Computed values

Q: What does vdW-DF give for tellurium on the sulfur site (Te_{S}) (next to 2 Au) in monoclinic LaAuS₂ (#7) (1 out of 16) (remark: doubtful: it includes the strain energy of another functional's geometry)?
A: The substitutional energy is 1.1 eV.

Task: estimate the HSE06 result for niobium on the tantalum site (Nb_{Ta}) in tetragonal Ta₂MoMn (#123) (1 out of 16).
Answer: substitutional energy 0.2 eV

Q: What does HSE06+D3(BJ) give for bismuth on the hafnium site (Bi_{Hf}) in monoclinic HfTaSe₂Te₂ (#10) (1 out of 4) (remark: doubtful: it includes the strain energy of another functional's geometry)?
A: The substitutional energy is 3.6 eV.

Q: What does MACE-MPA-0 (machine-learned potential) give for hafnium on the vanadium site (Hf_{V}) in cubic VPt₃ (#221) (1 out of 8)?
A: The substitutional energy is -2.2 eV.

Task: estimate the BEEF-vdW result for niobium on the zirconium site (Nb_{Zr}) in rhombohedral YZrN₂ (#166) (1 out of 7) (remark: doubtful: it includes the strain energy of another functional's geometry).
Answer: substitutional energy 1.6 eV

Task: estimate the r²SCAN+rVV10 result for aluminum on the zinc site (Al_{Zn}) (site 1 of 2) in rhombohedral HgZn₂S₃ (#160) (1 out of 8).
Answer: substitutional energy 0.5 eV

Q: What does HSE06+D3(BJ) give for V substituting for Mo in W2MoS4Se2 (P-6m2) (1 in 4) (remark: doubtful: it includes the strain energy of another functional's geometry)?
A: The substitutional energy is 0.3 eV.

Q: What does PBEsol give for copper on the gold site (Cu_{Au}) in monoclinic Ba₂AuS₃ (#12) (1 out of 5)?
A: The substitutional energy is 0.0 eV.

Task: estimate the r2SCAN result for titanium on the zirconium site (Ti_{Zr}) in cubic Sr₂ZrAlO₆ (#225) (1 out of 4).
Answer: substitutional energy 0.4 eV

Q: What does HSE06 give for gallium on the tin site (Ga_{Sn}) in rhombohedral PbSnS₂ (#160) (1 out of 7) (remark: doubtful: it includes the strain energy of another functional's geometry)?
A: The substitutional energy is 0.6 eV.

Task: estimate the r2SCAN result for Au substituting for Cu (site 3 of 4) in Rh2PdCu9 (P4/mmm) (1 in 36).
Answer: substitutional energy 0.2 eV

Q: What does r2SCAN give for mercury on the indium site (Hg_{In}) in rhombohedral InGa₂BAs₄ (#160) (1 out of 4)?
A: The substitutional energy is 0.9 eV.